Task: estimate the rev-vdW-DF2 result for an ordered monolayer of the alkene C10H20 (Ge-H* + R-CH=CH2 → Ge-CH2CH2R*, R = octyl) on 2×1 reconstruction of Ge(100) with one H at each end of every dimer (Γ = 3.13 molecules nm⁻², 1/cell) (remark: this kind of calculation missed its lab check; such changes were mostly too negative).
Answer: surface-dipole contribution to the work function change on coating (vacuum-level step, no band bending) -0.67 eV

Q: What does HSE06 ΔSCF on r²SCAN+rVV10 geometries give for a C atom (in a molecule with no bond to the surface; bonded to 2 C and S) of intact adsorbed PhSH on OH-terminated amorphous Al2O3 (7.2 OH nm⁻²) (at a coverage of 0.90/nm²) (remark: not checked against measurements; one small patch, and a learned potential made the glass; the surface is metastable, as it has a lower form)?
A: The core-level C 1s binding-energy shift (relative to C bonded to 2 C and S in gaseous PhSH) is -0.12 eV.